{"formula": "Sc2PdAl3", "sg": "R-3m", "xc": "r²SCAN", "energy of formation [eV per atom]": -0.76}
{"formula": "Cu2SnS3", "sg": "No. 44", "xc": "r²SCAN", "remark": "without LO-TO splitting", "top optical phonon [cm⁻¹]": 350}
{"formula": "Li2BeSiTe4", "sg": "No. 82", "xc": "PBEsol", "elastic constant C13 [GPa]": 29.08, "elastic constant C33 [GPa]": 41.56, "elastic constant C44 [GPa]": 22.06, "Poisson's ratio (Hill average)": 0.314, "longitudinal speed of sound in a polycrystal [km/s]": 3.442, "transverse speed of sound in a polycrystal [km/s]": 1.792}
{"formula": "Zn5Cu4", "sg": "I4/mmm", "case": "at 16 GPa", "xc": "HSE06", "volume [Å³ per atom]": 11.8}
{"formula": "Te2O2I7Br", "sg": "No. 1", "xc": "HSE06", "calculated band gap [eV]": 2.11}
{"formula": "Mg5OTe4", "sg": "No. 119", "xc": "r²SCAN+D3(BJ)", "remark": "doubtful", "mean electron mass [electron masses]": 0.56}
{"formula": "Pt5AuIn2", "sg": "No. 139", "xc": "OFR2", "remark": "doubtful: it includes the strain energy of another functional's geometry", "energy of formation [eV per atom]": -0.38}
{"formula": "V5Au", "sg": "Cmmm", "xc": "PET-MAD-S 1.6 (machine-learned potential)", "shear modulus (Hill average) [GPa]": 63.25, "Young's modulus (Hill average) [GPa]": 169.1, "Poisson's ratio (Hill average)": 0.337, "longitudinal speed of sound in a polycrystal [km/s]": 5.343, "transverse speed of sound in a polycrystal [km/s]": 2.651, "elastic Debye temperature [K]": 368.5}